C_i near SiO2/4H-SiC on the polar (0001) and (0001̄) faces (model 3), 0.6 Å into the amorphous SiO2 from interface 2, the C face, (000-1), of 4H-SiC against SiO2, bonded to 1 C + 1 O at charge +2, bonded to 1 C + 1 H + 2 Si at charge -2 | HSE06 (remark: one site in one model; includes a wider rearrangement of the stack; the defect moves or rebonds away from this site; this method missed its lab check) | effective correlation energy U (negative for negative-U behavior), charge state -1: 0.51 eV
(110) surface of rock salt (Fm-3m) ZnO, Δμ(H2O) = -1.0 eV vs. the isolated molecule at 0 K, lowest surface-energy termination found | r2SCAN+rVV10 (remark: not checked against measurements) | H2O surface density: 5.8 H2O per nm²
R3m γ-InSe with 2% Br_Se (Br concentration 3.4×10²⁰ cm⁻³), bulk layered crystal, neutral dopants (q = 0) in a periodic array, site coordinated by 3 In in the higher-z half of its layer, cell vectors fixed at the undoped r2SCAN+rVV10 lattice, site symmetry 3m, no spin-orbit interaction | LAK on r2SCAN+rVV10 geometries (remark: the same calculation in HSE06 missed its lab check; another form is close in energy, and other methods may prefer it) | optical effective mass for E ∥ c (pure host, rigid bands, equal electron count): 0.295 m_0 | optical effective mass for E ⊥ c (pure host, rigid bands, equal electron count): 0.337 m_0
intermediate in the aqueous cleavage of the B-O bond of B(OH)2-OSi(OH)3 (a cluster model of borosilicate glass) by water, 1 further explicit water, in pure water, associative path; at this point: adduct | ωB97M-V/SMD//B3LYP-D4 | B-O Wiberg bond order (bond to the leaving group): 0.80 | IAO partial charge of the central B: 0.91 e | charge of the departing O atom in the intrinsic atomic orbital basis: -0.91 e
H interstitial in amorphous In-Ga-Sn-Zn-O with atomic ratio In:Ga:Sn:Zn = 2:1:1:2, site average, EF at the conduction-band edge, referenced to ½H2 | DD-PBE0 (remark: a learned potential made the glass; not checked against measurements; some of its traps are shallow in r2SCAN, and may ionise in a larger cell) | energy required to form the defect in charge state -1: 0.48 eV
amorphous Al2O3/amorphous SiO2 heterostructure, Al atom (bonded to 3 O at 1.78 to 1.86 Å and 1 Al at 2.67 Å; 1.6 Å from the defect's centre; 4.0 Å into the amorphous Al2O3 from the interface) at an O vacancy (charge -2; 5.2 Å into the amorphous Al2O3 from the interface) in a stack | HSE06 ΔSCF (remark: atoms' shifts narrowly missed their lab check; one small model of the interface; the frozen core made Al's shifts 12% off in test molecules) | Al 2p BE shift vs. the same atom without the defect: -2.51 eV
bare Si(100), with buckled dimers (p(2×2)), one impact of a neutral 25 eV Xe atom, incident along the normal, on a line that passes 1.79 Å from Si at the top and 0.84 Å from Si 1.4 Å below the top, slab at 0 K, depths below the host's highest atom, negative above it | r2SCAN molecular dynamics (remark: one trajectory, not a mean) | instantaneous projectile kinetic energy (t = 64.5 fs): 14.22 eV | instantaneous projectile kinetic energy (t = 70.3 fs): 12.26 eV | instantaneous projectile kinetic energy (t = 223.3 fs): 0.21 eV | instantaneous projectile kinetic energy (t = 433.3 fs): 1.26 eV | instantaneous projectile kinetic energy (t = 601.3 fs): 1.57 eV | instantaneous projectile kinetic energy (t = 787.3 fs): 2.12 eV
ordered Mg0.125Zn0.875Se (#216), antimony incorporated on the selenium sublattice (Sb_Se), ordered alloy, 16e site, 4 Zn neighbours at a mean 2.47 Å | HSE06 | dNN(Sb–Zn) at q = +2: 2.62 Å | off-centre displacement of the Sb atom at charge +2: 0.75 Å | dNN(Sb–Zn) at q = +1: 2.58 Å | off-centre displacement of the Sb atom at charge +1: 0.07 Å | dNN(Sb–Zn) at q = 0: 2.56 Å | off-centre displacement of the Sb atom at charge 0: 0.07 Å
amorphous In-Ga oxide (In:Ga = 3:1), H atom (neighbours Ga at 1.55 Å (which has 3 O), In at 2.41 Å (5 O); nearest O at 2.61 and 2.65 Å) at an O vacancy holding two H (charge 0; as two H on metals; the missing O was bonded to 2 In and 2 Ga; nearest metals Ga at 1.8 Å, In at 2.3 Å, Ga at 2.5 Å, In at 2.6 Å and Ga at 3.5 Å) | HSE06 on r2SCAN geometries (remark: such values missed their lab check, which had only other elements; a learned potential made the glass) | C_Q (e²qQ/h) of ²H: 0.081 MHz | quadrupole asymmetry parameter η: 0.15
non-crystalline In–Ga–Zn oxide with [In]:[Ga]:[Zn] = 1:2:1, Zn atom (bonded to 3 O and 1 H; to 4 O without the defect; 1.77 Å from the defect) at an O vacancy holding two H (charge +2; as one H on metal and a hydroxyl; the missing O was bonded to 1 In, 1 Ga and 1 Zn; nearest metals Zn at 1.9 Å, Ga at 2.1 Å, In at 2.9 Å, Ga at 3.3 Å and Ga at 3.3 Å) | r²SCAN (remark: such values missed their lab check; a learned potential made the glass) | ⁶⁷Zn quadrupolar coupling constant C_Q: 14.4 MHz | quadrupole asymmetry parameter η: 0.84
polar orthorhombic hafnia (#29), strontium-tantalum pair (Sr_Hf–Ta_Hf), charge -2, spin 1/2, about C1 symmetry, nucleus: Hf with 7 O at 2.03 to 2.25 Å, 3.37 Å from the atom with the most spin | HSE06 (remark: the electron may be partly the host's own) | N↑ − N↓ in the atom's Voronoi cell: 0.007 electrons | d contribution to the site's PAW-sphere spin magnetisation: 0.006 electrons
O vacancy near the interface of SiO2 on the polar faces of Al0.25Ga0.75N, 1.1 Å into the amorphous SiO2 from interface 2, the N face, (000-1), of Al0.25Ga0.75N against SiO2, total charge 0, reaction: Si-Si + H2 → Si-H + H-Si | HSE06 + transition-state theory with a kT/h prefactor (remark: one path at one site in one model; not checked against measurements) | log10 of the forward rate constant (s⁻¹) from the ZPE-corrected barrier at 125 °C: -19.2 | log10 of the forward rate constant (s⁻¹) from the ZPE-corrected barrier at 400 °C: -5.8 | log10 of the ZPE-corrected reverse rate constant in s⁻¹ at 125 °C: -8.9 | log10 of the ZPE-corrected reverse rate constant in s⁻¹ at 400 °C: 0.2
Al(CH3)Cl2(ads) → Al(CH3)Cl(ads) + Cl(ads) on Al-terminated Ni2Al3(10-11) | harmonic transition-state theory on RPBE//rev-vdW-DF2 | 200 °C forward rate constant, log10(k/s⁻¹): 9.4 | 300 °C forward rate constant, log10(k/s⁻¹): 10.0 | 400 °C forward rate constant, log10(k/s⁻¹): 10.5 | 300 °C reverse rate constant per site at unit coverages, log10(k/s⁻¹): 10.5 | log10 γ at 300 °C, γ = reaction probability per gas-surface collision: 0.0
amorphous In-Zn oxide (In:Zn = 1:2), O atom (bonded to 1 In and 2 Zn; 2.96 Å from the defect) at an O vacancy holding one H (charge +1; as H on metal; the missing O was bonded to 2 In and 2 Zn; nearest metals Zn at 1.9 Å, In at 2.3 Å, Zn at 2.6 Å, In at 2.7 Å and Zn at 3.1 Å) | HSE06 on r2SCAN geometries (remark: such values missed their lab check; a learned potential made the glass) | ¹⁷O quadrupolar coupling constant C_Q: 3.60 MHz
gas-phase proton-transfer reaction SiBr4 + CH3SH → SiBr3SCH3 + HBr | ωB97M-V//ωB97X-D3(BJ) (remark: this method missed its lab check on activation energies; part of the path wasn't followed, so the barrier may be higher) | enthalpy barrier at 298 K with respect to the free reactants on the singlet potential energy surface: 112.6 kJ mol⁻¹
YAl3N4 (Cm), interstitial B, an ordered alloy | HSE06 (remark: a lower state may be missing; the guest may have taken a host atom's site; a charge may not be stable; this method missed its lab check on levels) | zero-phonon transition energy for hole capture by the q = +2 defect: 2.53 eV | Franck–Condon shift for hole capture at charge +2: 0.78 eV | avg. phonon energy (h⁺ capture at q = +2): 64 meV | lower-bound estimate of the Huang–Rhys parameter S for hole trapping in charge state +2: 12.2 | classical hole capture barrier (q = +2): 0.99 eV | vertical emission energy for radiative hole capture by the +2 state: 1.76 eV